Simulation summary

baddeleyite-type HfO2, Y_Hf-Zr_Hf complex, charge +1, spin 1, about C1 symmetry, nucleus: O with 2 Hf at 2.15 to 2.17 Å and 1 Y at 2.37 Å, with the most spin; PBEsol on HSE06 geometries; isotropic part of the ¹⁷O hyperfine tensor -9.81 MHz; anisotropic ¹⁷O hyperfine coupling constant b (A∥ = a + 2b) -38.5 MHz; e²qQ/h for ¹⁷O -8.57 MHz; integrated spin magnetization in the atom's Voronoi volume 0.522 electrons
corundum (Al2O3), Si_Al-Zn_Al complex, charge -1, spin 1/2, about C1 symmetry, nucleus: O with 3 Al at 1.80 to 1.91 Å, 2.3 Å from the atom with the most spin; PBEsol on HSE06 geometries (remark: this charge is never the stable one); isotropic part of the ¹⁷O hyperfine tensor -93.2 MHz; anisotropic ¹⁷O hyperfine coupling constant b (A∥ = a + 2b) -10.8 MHz; e²qQ/h for ¹⁷O 2.17 MHz; integrated spin magnetization in the atom's Voronoi volume 0.082 electrons
rutile GeO2, point defect Ni_Ge, charge -2, spin 1, about D2h symmetry, nucleus: O with 2 Ge at 1.80 Å and 1 Ni at 2.00 Å, 2.0 Å from the atom with the most spin, mean of 2 alike; r²SCAN on HSE06 geometries (remark: in a test radical the isotropic part was over 25% off the all-electron value); isotropic part of the ¹⁷O hyperfine tensor -38.1 MHz; anisotropic ¹⁷O hyperfine coupling constant b (A∥ = a + 2b) -3.62 MHz
HfZrO4 (Pc), Ta on Hf's site next to a vacancy of O, polar orthorhombic phase, Hf and Zr in alternate (001) planes, charge 0, spin 1/2, on the O site with 2 Hf and 2 Zr at a mean 2.19 Å, about C1 symmetry, nucleus: O with 2 Hf at 2.03 to 2.13 Å and 1 Zr at 2.16 Å, 3.5 Å from the atom with the most spin; PBEsol on HSE06 geometries; isotropic part of the ¹⁷O hyperfine tensor -2.83 MHz; anisotropic ¹⁷O hyperfine coupling constant b (A∥ = a + 2b) -1.52 MHz; e²qQ/h for ¹⁷O 1.10 MHz; integrated spin magnetization in the atom's Voronoi volume 0.017 electrons
beta-Ga2O3, Li_Ga-Zr_Ga complex, charge 0, spin 1/2, on the Ga site with 4 O at a mean 1.84 Å and the Ga site with 6 O at a mean 2.00 Å, about C1 symmetry, nucleus: O with 3 Ga at 1.85 to 2.00 Å, 2.49 Å from the atom with the most spin; DD-PBE0 on HSE06 geometries; isotropic part of the ¹⁷O hyperfine tensor -34.4 MHz; anisotropic ¹⁷O hyperfine coupling constant b (A∥ = a + 2b) -22.6 MHz; e²qQ/h for ¹⁷O 3.48 MHz; integrated spin magnetization in the atom's Voronoi volume 0.127 electrons
monoclinic ZrO2 (No. 14), Al_Zr-Ta_Zr complex, charge -1, spin 1/2, about C1 symmetry, nucleus: O with 1 Al at 2.08 Å, 2 Zr at 2.15 to 2.46 Å and 1 Ta at 2.23 Å, 2.23 Å from the atom with the most spin; DD-PBE0 on HSE06 geometries; isotropic part of the ¹⁷O hyperfine tensor 0.06 MHz; anisotropic ¹⁷O hyperfine coupling constant b (A∥ = a + 2b) -3.69 MHz; e²qQ/h for ¹⁷O 1.77 MHz; integrated spin magnetization in the atom's Voronoi volume 0.032 electrons